First-principles data

At the hybrid DFT (HSE06) level, Sc2PN (space group P4/mmm) shows a near-Fermi-level density of states (DOS, window half-width ≈ 0.4 eV) of 0.039 states/eV per atom.
According to DFT (r2SCAN), a Li dopant on a Zn site in MgAgZn (space group P-6m2) (1/12 substitution) has a near-Fermi-level density of states (DOS, window half-width ≈ 0.4 eV) of 0.264 states/eV per atom.
At the DFT-PBEsol level, Al3InCu2 (space group Fmm2) shows a reflectance at 589 nm of 76.33 %, a n(589 nm) of 3.034, an Im(ñ) at 589 nm of 5.915, a n(193 nm) of 0.495 and an Im(ñ) at 193 nm of 2.086.
According to DFT-PBEsol, the (100) surface of Ti2NbZn (space group I4/mmm) (thickness t = 7.9 Å) has a near-Fermi-level density of states (DOS, window half-width ≈ 0.2 eV) of 1.328 states/eV per atom.
According to DFT-PBEsol, an As dopant on an In site (6-fold site) in Pd2In3 (space group P-3m1) (1/18 substitution) has a substitutional energy of 0.8 eV.
According to DFT (r2SCAN), Ni2Cu3In5 (space group Cm) has an avg. distance from In to its 10 NNs of 2.845 Å.
According to DFT-PBEsol, a neutral N vacancy (next to 3 Nb and 3 Ta) in ZrTa2NbN4 (space group P-6m2) (32-atom cell) has a near-Fermi-level density of states (DOS, window half-width ≈ 0.4 eV) of 0.349 states/eV per atom.
According to DFT (r2SCAN), a neutral missing Ti atom (next to 2 C and 1 N) in Ti8C3N2 (space group C2/m) (26-site supercell) has a near-Fermi-level density of states (DOS, window half-width ≈ 0.4 eV) of 0.486 states/eV per atom.
According to DFT-PBEsol, the (010) surface of In4Bi (space group C2/m) (9.4 Å film) has a surface energy of 0.4 J/m^2.
According to DFT-PBEsol, a neutral C interstitial in Ta2W3C5 (space group P-6m2) (40-atom cell) has a near-Fermi-level density of states (DOS, window half-width ≈ 0.4 eV) of 0.319 states/eV per atom.
According to DFT (r2SCAN), the (100) surface of BaRhB (space group P4/nmm) (thickness t = 9.7 Å) (remark: doubtful) has a near-Fermi-level density of states (DOS, window half-width ≈ 0.2 eV) of 0.654 states/eV per atom.
According to DFT-PBEsol, the (100) surface of UMoC2 (space group Pnma) (thickness t = 11.2 Å) has a work function of 3.8 eV.
At the vdW-DF3-opt1 level, the (10-10) surface of Zr2In (space group P6_3/mmc) (thickness t = 8.7 Å) shows a work function of 4.0 eV.
At the MS0 level, Ta2Ti3C5 (space group Immm) shows a near-Fermi-level density of states (DOS, window half-width ≈ 0.2 eV) of 0.263 states/eV per atom.
At the hybrid DFT (HSE06) level, HfAg5 (space group P4/mmm) shows a cell volume per atom of 18 Å³ per atom.
At the WC level, the (110) surface of VMo (space group Pm-3m) (thickness t = 12.9 Å) shows a near-Fermi-level density of states (DOS, window half-width ≈ 0.2 eV) of 0.905 states/eV per atom.